Calculated properties

Formula	Symmetry	Case	Method	Remark	Substitution energy [eV]
hcp Fe	P63/mmc	substitutional Be, 1 out of 36	DFT-PBEsol	doubtful: it relaxed to a cell whose proportions differ from the given one's by over 8%	0.0
IrRhNi2	I-4m2	Rh-site Au, 1 out of 9	DFT-HSE06	doubtful: it includes the strain energy of another functional's geometry	1.3
Hg4Zn3Te7	Cm	In substituting for Hg (site 4 of 4), 1 in 12	DFT-PBEsol	doubtful	0.2
Bi4Si3O12	I-43d	Mg substituting for Si, 1 in 6	DFT-PBEsol	-	5.8
CoNiB	Fdd2	Co-site Fe, 1 out of 8	DFT-PBEsol	-	0.3
BeAg2SiSe4	I-4	Ag-site Co (site 1 of 2), 1 out of 10	DFT-HSE06	doubtful: it includes the strain energy of another functional's geometry	0.1
Ca2InGaN2	P4mm	Ga-site Sn, 1 out of 4	DFT-PBEsol	-	0.5
Sr3Pt4Ge2	C2/m	K substituting for Sr (12-fold site), 1 in 9	DFT-r2SCAN	-	1.8
RuCo2PtAl4	C2/m	Co-site Zn, 1 out of 8	DFT-PBEsol	-	1.3
D022 VAl3	I4/mmm	Re substituting for Al (site 2 of 2), 1 in 27	LAK	doubtful: it includes the strain energy of another functional's geometry	1.4
δ-Pd2Al3	P-3m1	Al-site Fe (11-fold site), 1 out of 18	DFT-PBEsol	-	2.2
Sc4Pt2Zn	R-3m	Sc-site Zr (11-fold site), 1 out of 16	DFT-HSE06	-	0.6